Calculated properties

According to PBE0-D3(BJ)//ωB97X-D3(BJ), Mo(C6H6)(CO)2 + HCl → MoH(C6H6)Cl(CO)2 (gas phase, oxidative addition) (remark: the same calculation in ωB97M-V missed its lab check on activation energies; part of the path wasn't followed, so the barrier may be higher) has an enthalpy of activation at 298 K measured from the separated reactants along the singlet path of -67.0 kJ mol⁻¹. According to r²SCAN, Y at the Σ13 (510)[001] symmetric tilt grain boundary in bcc Mo (most stable site, one solute atom per 0.76 nm²) has a minimum Y-Mo distance from the solute of 3.03 angstrom, a Q_Bader(Y solute) of 1.48 e and a volume of the Voronoi polyhedron around the Y solute of 21.0 Å^3. According to HSE, Nb on the Hf site paired with Sn on the Hf site (Nb_Hf–Sn_Hf) in monoclinic HfO2 in P21/c (charge -2, spin 1/2, about C1 symmetry, nucleus: O with 1 Nb at 2.04 Å and 2 Hf at 2.07 to 2.13 Å, 2.04 Å from the atom with the most spin) has a ¹⁷O principal hyperfine coupling constant (smallest in magnitude) of -4.77 MHz, an oxygen-17 hyperfine interaction tensor eigenvalue with the middle absolute value of 6.52 MHz, a ¹⁷O principal hyperfine coupling constant (largest in magnitude) of 8.23 MHz and a core-polarisation term of the isotropic ¹⁷O HFCC of 1.46 MHz. At the r²SCAN level, Al on the Si site paired with a N vacancy defect (Al_Si–Vac_N) in β-Si3N4 (3-coordinate N site, mean N–Si bond length 1.73 Å, spin-only moments 1 μB (charge +1) and 0 μB (charge 0)) (remark: one charge is never the lowest (negative U); one charge would lose its carrier to a band; from an extrapolated curve; such values missed their lab check) shows an E(q = +1, R_eq of q = 0) − E(q = +1, R_eq of q = +1) of 1.19 eV and a Huang–Rhys S of the final charge state +1 after a vertical transition at the geometry of charge state 0 of 33. According to rev-vdW-DF2, the reaction Hf(N(CH3)2)4(NH2)* → Hf(N(CH3)2)4(NH)* + H* on Hf/N-terminated HfN(100) (remark: this method puts whole depositions too far uphill) has an energy change of the surface reaction, each species adsorbed on its own of -0.53 eV. At the HSE level, S on N's site next to a vacancy of Al in wurtzite AlN in P63mc (charge 0, spin 1, about Cs symmetry, nucleus: Al with 3 N at 1.86 to 1.87 Å and 1 S at 2.25 Å, 3.83 Å from the atom with the most spin, mean of 2 alike) (remark: the isotropic part lacks core polarization) shows an a_iso(²⁷Al) of 1.99 MHz and a ²⁷Al dipolar hyperfine coupling b (A_∥ = a_iso + 2b) of 0.79 MHz. According to HSE, W on the Hf site (W_Hf) in ordered Hf0.5Zr0.5O2 in Pc (polar orthorhombic phase, Hf and Zr in alternate (001) planes, charge -1, spin 3/2, about C1 symmetry, nucleus: W with 6 O at 2.06 to 2.21 Å, part of the defect and with the most spin) (remark: transition-metal guests' couplings missed their lab check; much of the isotropic part may be the PAW potential's error; the PAW potential made test molecules' isotropic parts too large; the orbital term is left out, and may be large; the isotropic part lacks core polarization; in a test radical the isotropic part was over 25% off the all-electron value) has a ¹⁸³W isotropic hyperfine coupling constant of -148 MHz. At the LAK on r2SCAN geometries level, a Ga atom (bonded to 4 O; 3.43 Å from the defect) at an O vacancy (charge +2; the missing O was bonded to 2 In and 2 Ga; nearest metals Ga at 2.3 Å, In at 2.3 Å, Ga at 2.4 Å, In at 2.6 Å and Ga at 3.4 Å) in In-Ga-O in the amorphous phase (In:Ga at. ratio 3:1) (remark: such values missed their lab check; a learned potential made the glass; includes a lasting rearrangement of the glass) shows a ⁷¹Ga C_Q of 17.8 MHz. At the PBEsol on r2SCAN+rVV10 geometries level, a free-standing ZrO2 slab (parent phase: monoclinic P21/c, orientation: (001), cation layers: 6) (2x1 cell, bare film, Si-doped at 1 Zr sites, cell area 54 Å², dopants in the 2nd cation layer) (remark: the same calculation in r2SCAN+rVV10 missed its lab check; the doped film is only metastable with the dopants in the middle) shows an E_seg(Si) relative to a mid-film site (negative means segregation is preferred) of -0.445 eV per Si. At the r²SCAN level, interstitial O near the interface of HfO2/SiO2 on Si(001) (1.9 Å into the amorphous HfO2 from interface 2, the first interface of SiO2 with HfO2, bonded to 2 Hf + 1 O at charge 0, bonded to 3 Hf at charge -2) (remark: one site in one model; one charge is only metastable; the same calculation in HSE06 missed its lab check) shows a 0/-2 trap level above the silicon valence band edge of -1.75 eV. According to HSE, interstitial O in non-crystalline In-Zn oxide of metal ratio In:Zn = 5:1 (at a site where it rests at charge 0 as a peroxide ion, with O bonded to Zn at 2.02 Å, Zn at 2.04 Å, In at 2.26 Å, and O bonded to In at 2.14 Å, In at 2.15 Å, Fermi level at the conduction band minimum, against ½O2) (remark: a learned potential made the glass; not checked against measurements, and a related check on crystals missed; one site in one model; includes a lasting rearrangement of the glass) has a defect formation energy E^f[X^q] for q = 0 of 1.03 eV and a defect formation energy E^f[X^q] for q = -2 of -0.01 eV. At the HSE06 (relaxed in HSE06) level, an O vacancy in amorphous In-W-Zn oxide (In:W:Zn = 3:1:2) (20 sampled sites that can trap electrons, Fermi level at the conduction band minimum) (remark: a learned potential made the glass; not checked against measurements; single trapped electrons weren't searched, and may be lower in hybrids) shows a fraction of sites where charge state 0 has the lowest formation energy of 75 % and a fraction of sites where charge state +2 has the lowest formation energy of 25 %. At the r2SCAN+rVV10 level, the reaction AlMe3 → AlMe2* + Me* (dissociative adsorption) on unpassivated Pt(111) surface (periodic surface cell, 1.07 nm²) (remark: this method missed its lab check on barriers; a higher saddle may lie on the way; its electronic state is in doubt; other bonds change too; the saddle covers only a later part of the step; the saddle covers only part of the step) shows an activation energy of the reverse reaction of 0.79 eV. At the r²SCAN level, an O atom (bonded to 1 In and 3 Ga; to 3 Ga without the defect; 3.64 Å from the defect) at an O vacancy holding one H (charge -1; as H on metal; the missing O was bonded to 2 In and 2 Ga; nearest metals In at 1.6 Å, In at 2.0 Å, Ga at 2.2 Å, Ga at 3.0 Å and Ga at 3.3 Å) in amorphous In-Ga oxide (In:Ga = 2:1) (remark: not checked against measurements; a learned potential made the glass; it may ionize in a larger cell; metals trap two of the electrons, and in HSE06 such forms are almost never as stable as charge +1; includes a lasting rearrangement of the glass; without the cell's charged background, about 0.2 eV higher per unit of positive charge; with the core hole its sign may differ) shows an initial-state chemical shift of the O 1s binding energy from its mean in the defect-free film of 0.67 eV and an O 1s binding energy shift in the initial-state approximation, relative to the same atom without the defect of 0.00 eV. According to r²SCAN, interstitial I in TiSi2 in Fddd (I takes a site of Si and pushes that atom out, under 1 bar of I2, if no compound forms) (remark: not checked against measurements; the small cell strains the interstitial, raising its energy) has a log₁₀ c_eq (dissolved I atoms per host atom, T = 100 °C) of -70.9, a log₁₀ c_eq (dissolved I atoms per host atom, T = 400 °C) of -41.6 and a log₁₀ c_eq (dissolved I atoms per host atom, T = 800 °C) of -28.0. According to r²SCAN, interstitial He (He_i) in Ti in P63/mmc (competing low-energy geometry, He–Ti coordination number 4, d(He–nearest ideal Ti site) = 1.65 Å) has a He vibrational energy ħω (lowest of three modes, frozen host lattice) of 50 meV, an energy quantum of the second-highest of the three localised helium vibrations with the host held fixed of 50 meV and a vibrational quantum hν of He in a rigid host (stiffest of three modes) of 76 meV. At the G0W0@ωB97X-D3(BJ)//ωB97X-D3(BJ) level, gaseous V(O)Me3 (name: trimethyloxovanadium) (remark: not checked against measurements) shows a binding energy of the occupied level numbered 1 from the HOMO, degenerate sets counted once of 10.3 eV, a binding energy of the occupied level numbered 2 from the HOMO, degenerate sets counted once of 10.8 eV, a binding energy of the occupied level numbered 3 from the HOMO, degenerate sets counted once of 12.3 eV, a binding energy of the occupied level numbered 4 from the HOMO, degenerate sets counted once of 12.5 eV, a binding energy of the occupied level numbered 5 from the HOMO, degenerate sets counted once of 13.8 eV and a binding energy of the occupied level numbered 6 from the HOMO, degenerate sets counted once of 14.3 eV. According to HSE06 on r2SCAN geometries, P-4m2 GaAlAs2 doped with 1.4×10²¹ cm⁻³ Be (12.5% of the Al sites) (atomically ordered alloy, neutral dopants on a regular lattice, r2SCAN cell of the dopant-free crystal, SOC off) (remark: not checked against measurements) has a Fermi energy measured down from the top of the valence band in the dopant-free host with as many holes and a uniform neutralizing background of 0.297 eV. At the r²SCAN level, an O atom (bonded to 2 In and 1 Zn; 3.12 Å from the defect) at an O vacancy with one H 3.4 Å away (charge -1; as H on metal; the missing O was bonded to 3 In and 1 Zn; the metals nearest to the vacant site are Zn at 1.6 Å, In at 1.9 Å, In at 1.9 Å, In at 2.8 Å and In at 3.4 Å) in amorphous In-Zn oxide (In:Zn = 1:1) (remark: not checked against measurements; a learned potential made the glass; it may ionize in a larger cell; metals trap two of the electrons, and in HSE06 such forms are almost never as stable as charge +1; without the cell's charged background, about 0.2 eV higher per unit of positive charge; with the core hole its sign may differ) shows an initial-state chemical shift of the O 1s binding energy from its mean in the defect-free film of -0.43 eV and an O 1s binding energy shift in the initial-state approximation, relative to the same atom without the defect of -0.13 eV. At the r2SCAN-D4/SMD//B3LYP-D4 with 12 explicit outer waters level, the uptake of one C6H6O2 molecule by [WO(OH)3(H2O)2](aq) to produce [WO(C6H4O2)(OH)(H2O)2](aq) with loss of 2 H2O (ligand, in any protonation state: catecholate) (remark: not checked against measurements, and ωB97M-V/SMD's mean absolute error on binding constants is 2.5 log units) shows a base-10 logarithm of the equilibrium constant at 25 °C of 6.0. According to r²SCAN, Hf on the Al site paired with interstitial H (Hf_Al–H_i) in alpha-Al2O3 (total magnetization (μB): 1 for q = +1, 0 for q = 0) (remark: one charge is never the lowest (negative U); such values missed their lab check) has an emission linewidth at 0 K for electron capture by the +1 charge state of 0.76 eV. According to RPBE//rev-vdW-DF2, the bond-breaking step RuCl4* → RuCl3* + Cl* on chlorine-precovered ruthenium (0001), 5.9 Cl nm⁻² (cell cross-section 1.02 nm^2) (remark: the barrier may be too high, as the path starts above the reactants' lowest state; any barrier to entering the layer is left out; only an estimate, as no saddle converged) has an energy of the activated complex relative to the reactant in the gas phase of 0.33 eV. At the DD-PBE0 on HSE06 geometries level, Al on the Si site paired with Y on the Hf site (Al_Si–Y_Hf) in hafnon (HfSiO4) (charge -1, spin 1/2, about Cs symmetry, nucleus: O with 1 Si at 1.63 Å and 2 Hf at 2.11 to 2.29 Å, 2.73 Å from the atom with the most spin, mean of 2 alike) shows an isotropic ¹⁷O HFCC of -6.80 MHz, an anisotropic ¹⁷O hyperfine coupling constant b (A∥ = a + 2b) of -5.92 MHz, an e²qQ/h for ¹⁷O of 2.99 MHz and a ∫(ρ↑ − ρ↓) dV over the atom's Voronoi cell of 0.031 electrons. At the HSE06 ΔSCF level, a Ga atom (bonded to 4 O at 1.77 to 1.94 Å; 2.7 Å from the defect's centre; 0.5 Å into the amorphous InGaZnO4 from the interface) at an O vacancy (charge +2; 0.2 Å into the amorphous InGaZnO4 from the interface) in a stack of amorphous Al2O3 film on amorphous InGaZnO4 (remark: atoms' shifts narrowly missed their lab check; one small model of the interface; includes a wider rearrangement of the stack; not converged with the cell's size) shows a Ga 2p core-level shift (CLS) referenced to the same atom in the defect-free cell of 0.94 eV.